HSE06 hybrid DFT predicts that Ba2Pt3O8(110) surface in No. 12 (O-terminated, with O and Ba beneath, from the bulk band edges) has an EA of 1.7 eV.

HSE06 hybrid DFT gives Bi3ScS6(11-20) surface in No. 148 (Bi-terminated, with S beneath, from the bulk band edges) an EA of 3.5 eV.

r2SCAN meta-GGA gives Sm2(CN2)3(010) surface in No. 12 (Sm2(CN2)3-terminated, with Sm2(CN2)3 beneath, from the bulk band edges) (remark: 4f levels left out) an EA of 2.7 eV.

r2SCAN meta-GGA gives Ti2Ru3As2(01-12) surface in No. 160 (terminated by half a plane of Ru, with 2 Ti beneath, from the bulk band edges) an EA of 3.1 eV.

r2SCAN meta-GGA gives MgAlBO4(121) surface in No. 62 (terminated by O (out of Mg2BO3), with half a plane of O, 3 O, Mg2BO2 (out of Mg2BO3) and Al4B2O2 beneath, from the bulk band edges) an EA of 1.1 eV.

r2SCAN meta-GGA predicts that CaFe2O4-type BaGd2O4(100) surface (terminated by half a plane of Ba, with O beneath, from the bulk band edges) has an EA of -0.3 eV.

HSE06 hybrid DFT predicts that RuIn3(100) surface in No. 136 (terminated by 2 In, with RuIn2 beneath, from the bulk band edges) has an EA of 3.9 eV.

HSE06 hybrid DFT gives ZnO(10-10) surface (ZnO-terminated, with ZnO beneath, from the bulk band edges) an EA of 4.5 eV. When it is measured, the electron affinity is 4.6 eV (single crystal, (10-10) face, sputtered and annealed, extrapolated to time zero after annealing, ARUPS).